DFT results

GGA-PBEsol gives hexagonal CoCu (P-6m2, No. 187) (-1% uniaxial strain along [11-20]) a DOS near E_F (about ±0.2 eV) of 1.030 states/eV per atom, a ⟨v_F⟩ of 3.101 10⁵ m/s, a spin polarisation in the vicinity of the Fermi level of -65.56 %, a maximum spin magnetic moment on a single atom of 1.564 μB, a ΔE vs. the undeformed cell of 1.008 meV atom⁻¹ and a uniaxial stress (tension positive) of -2.624 GPa.